fct PtCo, scandium replacing cobalt (Sc_Co), 1/16 substitution / HSE06 (remark: doubtful: it includes the strain energy of another functional's geometry) / energy of substitution -2.91 eV
SnGe2Te3 (space group P21/m) / vdW-DF-cx (remark: doubtful: it includes the strain energy of another functional's geometry) / enthalpy of formation -0.12 eV atom⁻¹
Sn2MoHfSe8 (space group C2/m, No. 12) / r²SCAN (remark: not the ground state; doubtful: it includes the strain energy of another functional's geometry) / enthalpy of formation -0.66 eV atom⁻¹
InYb3C (space group Pm-3m, No. 221), silicon replacing carbon (Si_C), 1/7 substitution / r2SCAN+rVV10 / DOS within ~0.4 eV of EF 5.625 states/eV per atom
ZrTiPd (space group P4/nmm) / PBEsol / enthalpy of formation -0.47 eV atom⁻¹
rutile (TiO2), bromine replacing oxygen (Br_O), Br doping level: 12.5% / PBEsol / theoretical widest DOS gap near the Fermi level EF 1.291 eV / theoretical HOMO-LUMO gap 0.000 eV; vs experiment: undoped TiO2 (rutile, P42/mnm): band gap = 3.0 eV (direct)
Ga6Au3Sr2 (space group P31m, No. 157), neutral gallium monovacancy (V_Ga) (3-fold site), 33-atom cell, chemical potentials of the pure elements / PBEsol / E_f 1.35 eV
Au4Ti3 (space group I4/mmm, No. 139) / PET-OMat-S (machine-learned potential) / enthalpy of formation -0.46 eV atom⁻¹